When Ir6 Sc5 Ta1 [Immm] is calculated with r²SCAN, the total DOS at the Fermi energy calculated with SOC is 0.29 per eV per atom and the E_coh with spin-orbit coupling is 6.49 eV/atom. We ran r²SCAN on CoNi4Al5 [P4/mmm] and found that its shear modulus is 93.2 GPa, its Young's modulus is 238 GPa, its Poisson ratio is 0.28, its density ρ is 6.10 g/cm^3, its bulk modulus (K) is 177 GPa and its universal anisotropy index A^U is 1.3. We ran HSE06 on Ba1 O6 Po1 Ti1 [P-31c] and found that its calculated E_gap is 2.82 eV. We ran r²SCAN on Ca6Ir2Ag [Immm] and found that its 5d-projected electron count per Ir site in the occupied bands is 8.8, its centroid of the occupied Ir 5d PDOS (EF = 0) is -2.00 eV, its 4d-projected electron count per Ag site in the occupied bands is 9.9 and its centroid of the occupied Ag 4d PDOS (EF = 0) is -4.77 eV. When Ga1 Zn7 [I4/mmm] is calculated with r²SCAN, the average QTAIM atomic volume of Zn is 14.4 Å^3 and the average QTAIM atomic volume of Ga is 16.6 Å^3. We ran r²SCAN on Sc2MgPt9 [P4/mmm] and found that its 3d-projected electron count per Sc site in the occupied bands is 1.9, its centroid of the occupied Sc 3d PDOS (EF = 0) is -3.10 eV, its 5d-projected electron count per Pt site in the occupied bands is 9.0 and its centroid of the occupied Pt 5d PDOS (EF = 0) is -3.36 eV. We ran r²SCAN on Lu1 O6 Os1 Sr2 [P2_1/c] and found that its magnitude of the Os spin magnetic moment with spin-orbit coupling is 1.31 Bohr magnetons. We ran r2SCAN+rVV10 on Au1 Cl6 Pb1 [C2/m] and found that its nearest-neighbour bond length d(Au–Cl) is 2.30 Å and its nearest-neighbour bond length d(Pb–Cl) is 2.59 Å. We ran r²SCAN on Al1 N1 Sc2 [C2/c] and found that its cell volume per atom is 16.1 A^3/atom. We ran r²SCAN on CaNiRhP2 [I4/mmm] and found that its Ca 3d projected DOS at the Fermi level (states/eV per Ca atom) is 0.12, its Ni 3d projected DOS at the Fermi level (states/eV per Ni atom) is 0.29, its Rh 4d projected DOS at the Fermi level (states/eV per Rh atom) is 0.28 and its P 3p projected DOS at the Fermi level (states/eV per P atom) is 0.20. We ran r2SCAN+rVV10 on C7H7N5 [P2_1/c] and found that its nearest-neighbour bond length d(H–N) is 1.02 Å, its nearest-neighbour bond length d(C–H) is 1.08 Å and its nearest-neighbour bond length d(C–N) is 1.32 Å. When Co1 Zn5 Zr1 [P4/mmm] is calculated with r²SCAN, the slope of ln(magnetic moment) vs. ln(volume) is 1.06 and the bulk modulus (K) is 101 GPa. We ran r²SCAN on Fe3 S4 Tl2 [Ibam] and found that its hydrostatic pressure coefficient of the energy gap is -18.1 meV/GPa, its calculated volume deformation potential of the band gap aV is 0.76 eV, its calculated hydrostatic deformation potential of the lowest direct gap (dE/d ln V) is 0.55 eV, its slope of ln(magnetic moment) vs. ln(volume) is 0.19 and its bulk modulus (K) is 41.8 GPa. When CaZnSnAs2 [Cmc21] is calculated with r²SCAN, the nearest-neighbour bond length d(Zn–As) is 2.50 Å, the nearest-neighbour bond length d(Sn–As) is 2.74 Å and the nearest-neighbour bond length d(Ca–As) is 3.00 Å. We ran r²SCAN on Ni2 Y1 Zn1 [P6_3/mmc] and found that its Y 4d projected DOS at the Fermi level (states/eV per Y atom) is 0.67, its Ni 3d projected DOS at the Fermi level (states/eV per Ni atom) is 0.41 and its Zn 3d projected DOS at the Fermi level (states/eV per Zn atom) is 0.018. When Al3 Ge2 Mg3 Rh1 [P-62m] is calculated with r²SCAN, the wavelength of the reflectance dip is 480 nm and the reflectance at the dip minimum is 47 %.